At the r2SCAN level, LaScSe3 (space group Pnma) shows a net magnetic moment of 0.00 μB/atom.
According to r2SCAN+rVV10, Sr3Sc2O5Br2 (space group I4/mmm) has a volume of 17.4 Å³/atom.
At the LDA level, ThOsIrAsP (space group P4/nmm) shows a net magnetic moment of 0.00 μB/atom.
At the r2SCAN level, WBeO4 (space group I-4) shows a hole mass in the heaviest direction of 3.89 mₑ, a holes' distance to the next band at their edge of 0.00 eV, an electrons' least distance to the next band, among the states near their edge of 0.27 eV and a holes' least distance to the next band, among the states near their edge of 0.00 eV.
According to PBEsol, In in Ag at 340 °C and −0.5 GPa (remark: positive pressure is hydrostatic tension) has an exchange barrier of 0.490 eV.
According to r2SCAN, BaBe3O4H2 (space group Ama2) has a density of 4.32 g/cm³ and a cohesive energy of 5.25 eV/atom.
According to r2SCAN+rVV10, a (111)-oriented surface of AlWB (space group Cmcm) has a work function of 4.48 eV.
At the r2SCAN level, Cu4YLa (space group P6/mmm) shows a net magnetic moment of 0.00 μB/atom.
According to r2SCAN+rVV10, a (112)-oriented surface of TlPd5As (space group P4/mmm) has a work function of 4.75 eV.
At the r2SCAN level, GdHTe (space group P-6m2) shows an elongation of the equilibrium shape of 1.03, a flatness of the equilibrium shape of 1, a mean surface energy of the equilibrium shape of 0.79 J/m², a formation energy of a 5 nm particle of -1.206 eV per atom, a sphericity of the equilibrium shape of 0.93 and a share of the equilibrium shape on {0001} of 1 %.
At the r2SCAN+rVV10, against HSE06's band edges level, the H self-interstitial in PdK2H6 (space group Fm-3m) shows an interstitial hydrogen's donor level below the conduction-band bottom of 1.78 eV, a defect's acceptor level, above the valence-band top of 3.62 eV and a defect's deepest level, from the nearer band edge of 1.78 eV.
According to r2SCAN, GaP, doped with 10^16.9 cm⁻³ Mg, grown at 800 °C with anion share 0.5 (remark: an upper limit) has a log10 of the compensating charge per cm³ of 12.
According to r2SCAN, BaCa2Sb2 (space group Pnma) has a volume of 36.3 Å³/atom.
At the r2SCAN level, Li2CsF3 (space group Cmc21) shows a volume of 14.3 Å³/atom.
At the r2SCAN level, Tl5Pt3K2 (space group P6/mmm) shows a formation energy of -0.19 eV/atom.
At the r2SCAN level, Al3IrNi2La3 (space group P-62m) shows a volume of 20.5 Å³/atom.
According to PET-MAD, on structures that it relaxed and DFT didn't, a (210)-oriented surface of ZnPtTh (space group Pnma) (remark: on (210), nearest to Pt and Th) has an energy of CH4's fragments side by side by a learned potential, which relaxed the structures of -0.05 eV.
According to r2SCAN, CuSr2O2Br (space group R-3m) has a net magnetic moment of 0.00 μB/atom.
According to r2SCAN, Si, doped with 10^20.12 cm⁻³ Ga, grown at 600 °C (remark: an upper limit) has a log10 of the compensating charge per cm³ of 12.
At the r2SCAN+rVV10 level, a (110)-oriented surface of TcReZr2 (space group Fm-3m) shows a work function of 4.43 eV.
At the r2SCAN+rVV10 level, a (110)-oriented surface of CrUO9Se (space group P-1) shows a semilocal ionisation energy of 8.66 eV and a semilocal electron affinity of 6.45 eV.
At the RPBE level, a (100)-oriented surface of Nb6TiS8 (space group P2/m) shows an adsorption energy of H by RPBE of -0.23 eV.
In the lab, TaAlO4 (alumotantite, Pbcn) shows a density of 7.47 g/cm³. According to r2SCAN+rVV10, TaAlO4 (space group I41md) has a density of 7.35 g/cm³, an energy above competing phases of 45 meV/atom and a cohesive energy of 7.13 eV/atom.
At the DD-RSH-CAM level, Na5N3Cl4 (space group C2/m) shows a calculated band gap of 7.99 eV.